Computed values

Compound, System, Functional, Isotropic ¹⁴N hyperfine coupling a [MHz], Axial ¹⁴N hyperfine coupling b (A∥ = a + 2b) [MHz], Quadrupole coupling eQVzz/h of ¹⁴N [MHz], Net spin on the atom (in its Voronoi cell) [electrons]
β-Si3N4, "Si_N, charge +2, spin 1/2, on the N site with 3 Si at a mean 1.73 Å, about C1 symmetry, nucleus: N with 3 Si at 1.68 to 1.75 Å, 3.03 Å from the atom with the most spin", PBEsol on HSE06 geometries, 14.9, 4.79, -1.56, 0.092